DFT results

tetragonal NbPd2Cu (#123) by PET-OMat-S (machine-learned potential) (remark: without LO-TO splitting) -> highest Γ-point phonon frequency 198 cm⁻¹